formula; symmetry; case; method; remark; result
MnFeAs; F-43m; Mo substituting for Mn, 1 in 8; vdW-DF2; doubtful; "near-Fermi-level density of states (DOS, window half-width ≈ 0.4 eV) 0.660 states/eV per atom; degree of spin polarisation around EF 84.78 %; M_tot per cell 15 μ_B; largest local spin magnetic moment μ_spin 2.770 μ_B"
FeMg₄Rh₅ (101); P4/mmm; 6.0 Å thick film; DFT (r2SCAN); -; γ_surf 2.04 J/m²
SrGaSb; Pnma; (100) surface, 12.1 Å film; hybrid DFT (HSE06); -; calculated band gap Eg 0.00 eV
BaPdGe3; -; (100) film, about 9 Å thick; DFT (r2SCAN); doubtful; near-Fermi-level density of states (DOS, window half-width ≈ 0.2 eV) 0.363 states/eV per atom
NiSi₂Y₆; P-62m; -; optB86b-vdW; -; mean atomic volume 24.0 Å3/atom
CaN₄P₂; Cc; Sb-on-P substitution (Sb_P) (site 2 of 2), 1 out of 8; DFT-PBEsol; -; substitution energy E_sub 4.12 eV
AlGaIn₂SSe₃; Pm; -; PET-MAD-S 1.6+D3(BJ) (machine-learned potential); -; ΔHf -0.75 eV/atom
Br₆Ta₂Zn; C2/m; -; r²SCAN+D3(BJ); -; mean atomic volume 24.2 Å3/atom
Ca₂Cl₂S; R-3m; Se-on-S substitution (Se_S), 1 out of 7; rev-vdW-DF2; -; substitution energy E_sub 0.55 eV
alpha-cristobalite GeO2; P41212; W substituting for Ge, 1 in 8; OFR2; -; "M_tot per cell 1.926 μ_B; largest local spin magnetic moment μ_spin 1.343 μ_B"
YNi2Zn4; P42/mnm; (001) surface, 4.0 Å film; DFT (r2SCAN); -; "average nearest-neighbor distance 2.488 Å; height difference between the highest and lowest nuclei in the film 2.114 Å; minimum atomic pair distance r_min 2.443 Å"
AlCu₈ (110); I4/mmm; 10.8 Å thick film; DFT (LDA); doubtful: it includes the strain energy of another functional's geometry; γ_surf 2.01 J/m²
Al₃C₃Hf₄Ti₂; C2/c; neutral antisite Al on the Ti sublattice (Al_Ti), 24-atom supercell; DFT-PBEsol; -; near-Fermi-level density of states (DOS, window half-width ≈ 0.4 eV) 0.399 states/eV per atom
AuLaPd₂; Pmma; Hf-on-La substitution (Hf_La), 1 out of 8; PBEsol+DMFT; doubtful: differences from other cells or methods may come from unequal k-meshes, smearings or other settings; maximum short-time (τ = 0) d-shell moment 0.724 μ_B
titanium aluminide; Pmma; Zr-on-Ti substitution (Zr_Ti) (next to 6 Al and 6 Ti), 1 out of 16; DFT (r2SCAN); -; "a-axis lattice constant 5.837 Å; unit cell dimension b 3.922 Å; c lattice constant 5.744 Å; average bond length at the dopant site (12 nearest neighbors) 2.892 Å; relative change in volume per atom 1.180 %"
Pd5Ag2Te; I4mm; -; DFT (r2SCAN); -; "a-axis lattice constant 6.746 Å; c lattice constant 5.824 Å"